Calculated properties

cubic Cu3AsS4 (P-43m), Te substituting for S, 1-in-16 replacement by DFT (r2SCAN) -> ΔE_sub 0.8 eV
hexagonal perovskite Ba5Ta4O15, Bi substituting for Ta (3-fold site), 1-in-4 replacement by hybrid DFT (HSE06) (remark: doubtful: it includes the strain energy of another functional's geometry) -> ΔE_sub 8.9 eV